{"formula": "Ti5Si3", "sg": "P63/mcm", "case": "diffusion of interstitial silver", "xc": "r2SCAN", "magnetic moment of Ag (in the lowest state) [μB]": 0.0, "relaxation volume (in the lowest state) [Å³]": 18.6, "shortest Ag-Ti distance (in the lowest state) [Å]": 2.68, "shortest Ag-Si distance (in the lowest state) [Å]": 2.95}
{"formula": "amorphous HfO2 with 6.7 OH per nm²", "case": "reaction O-H* + Hf(MeCp)2Me(OMe) → O-Hf(MeCp)2(OMe)* + CH4 (Hf(MeCp)2Me(OMe) = methoxo(methyl)bis(methylcyclopentadienyl)hafnium) at a full inhibitor layer of butylphosphonic acid (bound by BuPO3H2 + OH* → PC4H10O3* + H2O; 3.3 per nm²), 1.19 nm² cell", "xc": "optB88-vdW//r²SCAN+rVV10", "remark": "not checked against measurements; a spectator ligand has slipped on or left its metal; an unconfirmed saddle; one patch of a glass that a learned potential made", "transition-state energy (relative to the separated reactants) [eV]": 1.33, "activation barrier (from the adsorbed state) [eV]": 2.51, "shift of the transition-state energy by the inhibitor (inhibited less uninhibited surface, each at its best site) [eV]": 1.98}
{"formula": "single Xe atom on freestanding graphene with a pore formed by removing one C₆ ring and replacing the 6 edge atoms with O", "xc": "RPBE-D3(0) on r²SCAN+rVV10 geometries", "remark": "r2SCAN+rVV10 missed its lab check on the few such cases measured", "adsorption energy (in its physisorption well, negative if bound) [eV]": -0.148}
{"formula": "gas-phase negative ion formation via e⁻ + CrO2Cl2 → CrO2Cl + Cl⁻", "xc": "B2GP-PLYP-D3(BJ)//ωB97X-D3(BJ)", "remark": "not checked against measurements; the double hybrid and the other functionals disagree; spin-contaminated", "thermochemical threshold energy at 0 K [eV]": 2.78}
{"formula": "amorphous Si3N4 surface with 4.3 F/nm² and 4.3 NH/nm²", "case": "etch step (*N)2SiF2 + HF(g) + NH3(g) → (*N)SiF3 + *NH + NH3(g) (HF breaking the Si-N back bond, with NH3 as the proton's relay; once the site has reacted with 1 HF), 1.16 nm² slab cell, reaction at the Si with starting bonds of 1.58 and 1.58 Å to F and 1.72 and 1.74 Å to N, of which the 1.72 Å one is cleaved", "xc": "HSE06-D3(BJ)//r²SCAN+rVV10", "remark": "not checked against measurements; a lower adsorbed state, with the proton already passed, may exist; one patch of a glass that a learned potential made; one site of one small amorphous model; the surface is metastable, as it has a lower form", "co-adsorption energy of both molecules before reaction (negative if bound) [eV]": -1.22}
{"formula": "interface between bcc Ta(110) and CsCl-structured NiAl(110)", "case": "listed from the bottom up, matched at 6:4 surface cells, each crystal's close-packed rows turned from the last one's by 16°", "xc": "PBEsol", "remark": "the same calculation in r2SCAN missed its lab check; an idealized interface", "work of adhesion (between the lower Ta and the upper NiAl) [J/m²]": 3.91}
{"formula": "amorphous InGaZnO4 of low density (5.24 g/cm³)", "case": "O atom (bonded to 2 Ga and 1 Zn; 2.83 Å from the defect) at an O vacancy holding one H (charge -1; as H on metal; the missing O was bonded to 2 Ga and 1 Zn; nearest metals Ga at 1.8 Å, Ga at 1.9 Å, Zn at 2.4 Å, Zn at 3.1 Å and Zn at 3.3 Å)", "xc": "r2SCAN", "remark": "such values missed their lab check; a learned potential made the glass; metals trap two of the electrons, and in HSE06 such forms are almost never as stable as charge +1", "quadrupole coupling C_Q of ¹⁷O [MHz]": 4.51, "field-gradient asymmetry η": 0.59}
{"formula": "clean (0001) facet of Ru", "case": "(cyclopentadienyl)tris(dimethylamido)hafnium adsorbed on a full inhibitor layer of trimethoxy(propyl)silane (bound by Si(nPr)(OMe)3 → SiC6H15O3* + ½ H2; 1.9 per nm²), 1.57 nm² supercell", "xc": "r²SCAN+rVV10", "shortest distance from the molecule's H to an inhibitor's H [Å]": 2.22, "height of the precursor's Hf above the undisturbed layer's top heavy atom [Å]": 2.2, "net Bader charge of the adsorbed molecule [e]": 0.01}
{"formula": "freestanding (100)-oriented ZrO2 thin film 3 cation layers thick, cut from the ferroelectric orthorhombic Pca2_1 phase", "case": "c as the polar axis, unpassivated", "xc": "r²SCAN+rVV10", "remark": "not checked against measurements; the film left that phase as it relaxed, and what it became depends on the search", "effective coordination number in cation layer 1 (counted from the surface, mean of both faces)": 4.5, "effective coordination number in cation layer 2 (counted from the surface, mean of both faces)": 5.1}
{"formula": "MgCl2(10-14)", "case": "reaction Mg(TMEDA)* + 2 Cl* → Mg vacancy + MgCl2(TMEDA)(g) (TMEDA = tetramethylethylenediamine) at a top Mg atom (originally bonded to 5 Cl), 1.56 nm² cell", "xc": "HSE06-D3(BJ)//r²SCAN+rVV10", "remark": "not checked against measurements", "desorption energy of the etch product [eV]": 2.73}
{"formula": "amorphous In-Ga-Zn-O (In:Ga:Zn = 3:1:1)", "case": "O atom (bonded to 1 In and 2 Zn; 3.03 Å from the defect) at interstitial H (charge -1; as a hydroxyl; nearest metals In at 2.6 Å, In at 2.6 Å, In at 3.2 Å, Ga at 3.3 Å and Zn at 3.7 Å)", "xc": "r2SCAN", "remark": "not checked against measurements; a learned potential made the glass; metals trap two of the electrons, and in HSE06 such forms are almost never as stable as charge +1; without the cell's charged background, about 0.2 eV higher per unit of positive charge; with the core hole its sign may differ", "initial-state O 1s binding-energy shift (relative to its element's mean in the defect-free film) [eV]": -0.53, "initial-state O 1s binding-energy shift (relative to the same atom without the defect) [eV]": 0.05}
{"formula": "SiH4* on W(110)", "xc": "optB88-vdW//rev-vdW-DF2", "remark": "the same calculation in rev-vdW-DF2 missed its lab check on binding energies", "harmonic free energy of adsorption at 10 Pa (200 °C) [eV]": -1.33, "harmonic free energy of adsorption at 10 Pa (300 °C) [eV]": -1.09, "harmonic free energy of adsorption at 10 Pa (400 °C) [eV]": -0.86}